Computed values

MgZnO2 [R-3m], (11-20) surface, 4.5 Å film by DFT-PBEsol → electron affinity 4.4 eV
Sc2CS [P3m1], (11-20) surface, 5.7 Å film by DFT-PBEsol (remark: doubtful: it includes the strain energy of another functional's geometry) → surface energy 1.0 J/m²
Zn4SSe2Te [P3m1] by DFT-PBE → lattice constant a 4.081 Å, lattice constant c 13.40 Å
CaPbI4 [P2/m] by PBE+D3(BJ) → highest zone-centre vibration of the computed cell 193.2 cm⁻¹, energy of mixing from PbI2 and CaI2 in the P-3m1 structure 0.397 meV/atom
GaAlSb2 [Cm], (010)-oriented surface, 5.6 Å film by DFT-PBE → work function 4.3 eV
GaBP2 [R3m], substitutional indium impurity at the gallium site (InGa), 1 in 7 by DFT-PBEsol (remark: doubtful: it includes the strain energy of another functional's geometry) → substitution energy 1.4 eV
Sn3S2Se4 [R3], freestanding sheet, 2 layers by r2SCAN+D3(BJ) (remark: doubtful) → electron affinity 5.4 eV
Hf6C5 [C2/m] by DFT-PBE → calculated band gap 0.0 eV